DFT results

Compound, Space group, Case, Functional, Remark, Fermi contact hyperfine coupling a_iso of ¹⁷O [MHz], Anisotropic part b of the ¹⁷O hyperfine interaction (A∥ = a_iso + 2b) [MHz], ¹⁷O quadrupole coupling constant [MHz], net spin within the atom's Voronoi cell [electrons]
m-HfO2, -, "Os-for-Hf substitution, charge +2, spin 1, about C1 symmetry, nucleus: O with 1 Os at 2.09 Å, 3 Hf at 2.22 to 2.30 Å and 2 O at 2.38 to 2.39 Å, 2.09 Å from the atom with the most spin", PBEsol on HSE06 geometries, -, 0.33, 2.31, -5.81, 0.019
alpha-Al2O3, #167, "Si-for-Al substitution neighboring interstitial O, charge 0, spin 1/2, about C1 symmetry, nucleus: O with 3 Al at 1.83 to 1.94 Å and 1 O at 1.89 Å, 1.89 Å from the atom with the most spin", PBEsol on HSE06 geometries, this charge is never the stable one, -46.7, -75.2, -4.36, 0.435
monoclinic ZrO2, -, "Ga-for-Zr substitution, charge +1, spin 1, about C1 symmetry, nucleus: O with 3 Zr at 2.03 to 2.18 Å, 2.89 Å from the atom with the most spin", DD-PBE0 on HSE06 geometries, "a lower, rearranged state exists", -2.21, -2.58, -0.99, 0.028